Calculated properties

ordered Hf$_{0.5}$Zr$_{0.5}$O$_2$ (space group Pc), $\mathrm{Au_{Hf}}$ defect, N↑ − N↓ equivalent to 0 μB at q = +1 and 1 μB at q = 0 | r2SCAN meta-GGA (remark: such values missed their lab check) | luminescence band width at 0 K for capture of an electron by the defect with charge +1 0.55 eV
α-Al$_2$O$_3$ (space group R-3c), $\mathrm{Ga_{Al}}$-$\mathrm{H_{i}}$, N↑ − N↓ equivalent to 1 μB at q = 0 and 0 μB at q = -1 | HISS (remark: one charge is never the lowest (negative U); such values missed their lab check) | luminescence band width at 0 K for capture of an electron by the defect with charge 0 0.84 eV | photoluminescence linewidth at 0 K for recombination of a valence-band hole with the defect in charge state -1 0.80 eV
wurtzite AlN, $\mathrm{Ca_{Al}}$-$\mathrm{Va_{N}}$, N↑ − N↓ equivalent to 1 μB at q = +1 and 0 μB at q = 0 | HISS (remark: such values missed their lab check) | luminescence band width at 0 K for capture of an electron by the defect with charge +1 0.51 eV | photoluminescence linewidth at 0 K for recombination of a valence-band hole with the defect in charge state 0 0.54 eV
diamond cubic Si (space group Fd-3m), Se on Si's site next to interstitial Ni, net spin 0 μB at charge +2 and 1 μB at charge +1 | DD-r2SCAN (remark: such values missed their lab check) | luminescence band width at 0 K for capture of an electron by the defect with charge +2 0.07 eV | photoluminescence linewidth at 0 K for recombination of a valence-band hole with the defect in charge state +1 0.07 eV